According to SevenNet-0 (machine-learned potential), cubic ScTi3Co16Au4 (P-43m, no. 215) has a formation energy from the elements of -0.15 eV atom⁻¹.

According to HSE06, the v_As (q = 0) defect in tetragonal CdSiAs2 (P-4m2, no. 115) (32-atom cell, from the pure elements) (remark: doubtful: it includes the strain energy of another functional's geometry) has a formation enthalpy of 1.40 eV.

At the r2SCAN level, the S_O defect in tetragonal Sr2ZrAlO6 (I4/mmm, no. 139) (1 in 18) (remark: doubtful) shows an energy of substitution of 3.71 eV.

At the HSE06 level, the Co_Pd defect (site 1 of 4) in trigonal Pd13Al9 (P-3m1, no. 164) (1 in 26) shows an energy of substitution of 0.46 eV.

At the PBEsol level, a tetragonal Ti3Nb2Ru5(110) slab (P4/mmm, no. 123) (4.3 Å film) shows an E_vac − E_F of 4.41 eV.

According to optPBE-vdW, a cubic Ni8N(111) slab (Fm-3m, no. 225) (16.4 Å film) has a net spin moment of 0.27 Bohr magnetons per atom.

According to r2SCAN+SOC, the Bi_Pd defect (4-fold site) in rhombohedral Co3Pd2CuSe8 (R3m, no. 160) (1 in 4) (remark: doubtful: it includes the strain energy of another functional's geometry) has an energy of substitution of 1.62 eV.

At the HSEsol level, a perovskite CdSnO3(100) slab (8.4 Å film) shows a CBM depth below vacuum of 5.00 eV.